First-principles data

According to TASK on r2SCAN geometries, As-substituted ZnTe (F-43m, 1.56% As occupancy on the Te site, 2.8×10²⁰ cm⁻³) (periodic array of neutral dopants, at the undoped r2SCAN+rVV10 lattice, no spin-orbit coupling) (remark: not checked against measurements) has a doping-induced valence band edge shift (aligned at the host cores) of 0.052 eV, a retained spectral weight at the valence band maximum (VBM) of 94 %, an As character of the VBM of 3.4 %, an E_C(doped) − E_C(undoped) with the host cores aligned of 0.009 eV, a band-unfolding weight of the CBM state of 99 % and an As character of the CBM of 0.8 %. At the r2SCAN level, Se-substituted SiGe (F-43m, 1.56% Se occupancy on the Si site, 3.7×10²⁰ cm⁻³) (ordered alloy, periodic array of neutral dopants, at the undoped r2SCAN lattice, site symmetry -43m, no spin-orbit coupling) (remark: not checked against measurements; its carriers are neither clearly free nor bound) shows a doping-induced valence band edge shift (aligned at the host cores) of -0.045 eV, a retained spectral weight at the valence band maximum (VBM) of 98 % and a Se character of the VBM of 0.9 %. According to TASK on r2SCAN geometries, InGaZnO4 (space group R3m) doped with 1.4×10²¹ cm⁻³ Pb on 11.1% of the Ga sites (crystal with Ga and Zn in separate layers, periodic array of neutral dopants, at the undoped r2SCAN lattice, no spin-orbit coupling) (remark: not checked against measurements) has a doping-induced valence band edge shift (aligned at the host cores) of 0.025 eV, a retained spectral weight at the valence band maximum (VBM) of 96 %, a Pb character of the VBM of 0.1 % and a valence band edge spin splitting (minority minus majority) of 0.023 eV. At the r2SCAN level, Si-substituted InSb (F-43m, 6.25% Si occupancy on the In site, 9.0×10²⁰ cm⁻³) (periodic array of neutral dopants, at the undoped r2SCAN+rVV10 lattice, no spin-orbit coupling) (remark: not checked against measurements; the doped cell's gap is inverted) shows a doping-induced valence band edge shift (aligned at the host cores) of -0.092 eV, a retained spectral weight at the valence band maximum (VBM) of 96 %, a Si character of the VBM of 0.5 %, an E_C(doped) − E_C(undoped) with the host cores aligned of -0.253 eV, a band-unfolding weight of the CBM state of 92 % and a Si character of the CBM of 4.0 %. According to TASK on r2SCAN geometries, heavily titanium-doped 3C-SiC (F-43m, doping concentration 3.0×10²¹ cm⁻³, 6.25% Si-site substitution) (periodic array of neutral dopants, at the undoped r2SCAN lattice, no spin-orbit coupling) (remark: not checked against measurements) has a doping-induced valence band edge shift (aligned at the host cores) of -0.216 eV, a retained spectral weight at the valence band maximum (VBM) of 92 %, a Ti character of the VBM of 4.4 %, an E_C(doped) − E_C(undoped) with the host cores aligned of 0.014 eV, a band-unfolding weight of the CBM state of 84 % and a Ti character of the CBM of 12 %. According to TASK on r2SCAN geometries, Si3Ge (P-4m2) with Ga on 0.521% of the Si sites (1.9×10²⁰ cm⁻³) (ordered alloy, periodic array of neutral dopants, site beside 2 Si and 2 Ge, at the undoped r2SCAN lattice, site symmetry mm2, no spin-orbit coupling) (remark: not checked against measurements; another form is close in energy, and other methods may prefer it) has a doping-induced valence band edge shift (aligned at the host cores) of 0.050 eV, a retained spectral weight at the valence band maximum (VBM) of 93 %, a Ga character of the VBM of 1.8 %, an E_C(doped) − E_C(undoped) with the host cores aligned of 0.016 eV, a band-unfolding weight of the CBM state of 100 % and a Ga character of the CBM of 0.2 %. At the LAK on r2SCAN+rVV10 geometries level, 2H-MoSe2 (P63/mmc) with Br on 1% of the Se sites (3.2×10²⁰ cm⁻³) (bulk layered crystal, periodic array of neutral dopants, at the undoped r2SCAN+rVV10 lattice, no spin-orbit coupling) (remark: not checked against measurements; its carriers are neither clearly free nor bound) shows a doping-induced valence band edge shift (aligned at the host cores) of -0.013 eV, a retained spectral weight at the valence band maximum (VBM) of 99 %, a Br character of the VBM of 0.1 % and a valence band edge spin splitting (minority minus majority) of 0.017 eV. At the LAK on r2SCAN geometries level, cubic ZnS (F-43m) doped with Ga on 1.56% of the Zn sites (4.0×10²⁰ cm⁻³) (periodic array of neutral dopants, at the undoped r2SCAN lattice, no spin-orbit coupling) (remark: not checked against measurements) shows a doping-induced valence band edge shift (aligned at the host cores) of -0.006 eV, a retained spectral weight at the valence band maximum (VBM) of 100 %, a Ga character of the VBM of 0.1 % and a valence band edge spin splitting (minority minus majority) of 0.006 eV. According to HSE06 on r2SCAN geometries, rutile GeO2 (P42/mnm) containing 2.2×10²¹ cm⁻³ substitutional Cl on O sites (3.12% site fraction) (periodic array of neutral dopants, at the undoped r2SCAN lattice, no spin-orbit coupling) (remark: not checked against measurements) has a doping-induced valence band edge shift (aligned at the host cores) of -0.010 eV, a retained spectral weight at the valence band maximum (VBM) of 95 %, a Cl character of the VBM of 4.9 %, an E_C(doped) − E_C(undoped) with the host cores aligned of -0.230 eV, a band-unfolding weight of the CBM state of 97 % and a Cl character of the CBM of 1.9 %. According to r2SCAN, Ga-substituted ZnSe (F-43m, 1.56% Ga occupancy on the Zn site, 3.4×10²⁰ cm⁻³) (periodic array of neutral dopants, at the undoped r2SCAN lattice, no spin-orbit coupling) (remark: not checked against measurements) has a doping-induced valence band edge shift (aligned at the host cores) of -0.017 eV, a retained spectral weight at the valence band maximum (VBM) of 99 %, a Ga character of the VBM of 0.1 %, an E_C(doped) − E_C(undoped) with the host cores aligned of -0.100 eV, a band-unfolding weight of the CBM state of 90 % and a Ga character of the CBM of 7.2 %. According to LAK on r2SCAN geometries, Ge-substituted GaSb (F-43m, 1.56% Ge occupancy on the Sb site, 2.7×10²⁰ cm⁻³) (periodic array of neutral dopants, at the undoped r2SCAN+rVV10 lattice, no spin-orbit coupling) (remark: not checked against measurements) has a doping-induced valence band edge shift (aligned at the host cores) of 0.034 eV, a retained spectral weight at the valence band maximum (VBM) of 99 %, a Ge character of the VBM of 1.3 %, an E_C(doped) − E_C(undoped) with the host cores aligned of 0.012 eV, a band-unfolding weight of the CBM state of 100 % and a Ge character of the CBM of 0.8 %. According to HSE06 on r2SCAN geometries, InAlP2 (P-4m2) with Sn on 6.25% of the In sites (6.8×10²⁰ cm⁻³) (ordered alloy, periodic array of neutral dopants, at the undoped r2SCAN lattice, no spin-orbit coupling) (remark: not checked against measurements; its carriers are neither clearly free nor bound) has a doping-induced valence band edge shift (aligned at the host cores) of -0.025 eV, a retained spectral weight at the valence band maximum (VBM) of 99 %, a Sn character of the VBM of 0.7 %, an E_C(doped) − E_C(undoped) with the host cores aligned of -0.053 eV, a band-unfolding weight of the CBM state of 99 % and a Sn character of the CBM of 5.4 %. At the LAK on r2SCAN geometries level, C-substituted AlP (F-43m, 3.12% C occupancy on the P site, 7.6×10²⁰ cm⁻³) (periodic array of neutral dopants, at the undoped r2SCAN lattice, no spin-orbit coupling) (remark: not checked against measurements) shows a doping-induced valence band edge shift (aligned at the host cores) of 0.082 eV, a retained spectral weight at the valence band maximum (VBM) of 99 %, a C character of the VBM of 2.4 %, an E_C(doped) − E_C(undoped) with the host cores aligned of 0.069 eV, a band-unfolding weight of the CBM state of 99 % and a C character of the CBM of 0.7 %. At the HSE06 on r2SCAN geometries level, MgZnO2 (Pmc2₁) with 6.25% Al substitution for Mg (1.3×10²¹ cm⁻³) (ordered alloy, periodic array of neutral dopants, at the undoped r2SCAN lattice, no spin-orbit coupling) (remark: not checked against measurements) shows a doping-induced valence band edge shift (aligned at the host cores) of -0.053 eV, a retained spectral weight at the valence band maximum (VBM) of 95 %, an Al character of the VBM of 0.1 %, an E_C(doped) − E_C(undoped) with the host cores aligned of -0.240 eV, a band-unfolding weight of the CBM state of 99 % and an Al character of the CBM of 1.3 %. At the HSE06 on r2SCAN geometries level, GaAlAs2 (P-4m2) doped with zinc to 6.8×10²⁰ cm⁻³ (6.25% of the aluminum sites) (ordered alloy, periodic array of neutral dopants, at the undoped r2SCAN lattice, no spin-orbit coupling) (remark: not checked against measurements) shows a doping-induced valence band edge shift (aligned at the host cores) of 0.122 eV, a retained spectral weight at the valence band maximum (VBM) of 96 %, a Zn character of the VBM of 1.9 %, an E_C(doped) − E_C(undoped) with the host cores aligned of 0.041 eV, a band-unfolding weight of the CBM state of 98 % and a Zn character of the CBM of 0.2 %. According to TASK on r2SCAN+rVV10 geometries, osmium-doped 2H-WSe2 (P63/mmc) at a doping level of 6.7×10²⁰ atoms/cm³ (4.17% W-site substitution) (bulk layered crystal, periodic array of neutral dopants, at the undoped r2SCAN+rVV10 lattice, site symmetry mm2, no spin-orbit coupling) (remark: not checked against measurements) has a doping-induced valence band edge shift (aligned at the host cores) of -0.088 eV, a retained spectral weight at the valence band maximum (VBM) of 87 %, an Os character of the VBM of 4.7 %, an E_C(doped) − E_C(undoped) with the host cores aligned of 0.008 eV, a band-unfolding weight of the CBM state of 75 % and an Os character of the CBM of 2.9 %.